Computed values

Formula & System & Functional & Remark & Result \\
\hline
wurtzite Al0.83Sc0.17N with Y on 2.08% of the cation sites & stress-free, one quasi-random Al39Sc8YN48 cell, lowest unconstrained path found for polarization reversal in 48 formula units & r2SCAN & not checked against measurements & polarization reversal barrier 73.9 meV per formula unit \\
gas-phase ion-pair formation e⁻ + GaMe(NMe2) → Ga(NMe2)⁺ + CH3⁻ + e⁻ & - & B2GP-PLYP-D3(BJ)//ωB97X-D3(BJ) & not checked against measurements & 0 K thermochemical threshold energy 8.54 eV \\
Nb–Cs pair (neutral atoms, isolated) & Nb → Cs (at rest), vs. E$_{lab}$, classical scattering on the repulsive part of V(r), lowest state found & scalar-relativistic r2SCAN & not checked against measurements & nuclear contribution to the stopping cross section at 170 eV 477 eV Å²; nuclear contribution to the stopping cross section at 510 eV 894 eV Å²; nuclear contribution to the stopping cross section at 1699 eV 1600 eV Å²; nuclear contribution to the stopping cross section at 5097 eV 2580 eV Å² \\
3R-stacked bilayer WSe$_2$ (AbA BcB) & in-plane lattice strained -4% along both axes, site letters run upward, cations lowercase and anions uppercase & optB86b-vdW & not checked against measurements & electrostatic potential difference (vacuum above minus vacuum below) -34.8 mV; interlayer shear mode (SM) frequency for rigid layers 13.7 1/cm; LB mode frequency (rigid-layer approximation) 24.5 1/cm; splitting between the two highest valence bands at K 40 meV; mean on-site electrostatic potential of the top layer with respect to that of the bottom layer -32.0 mV \\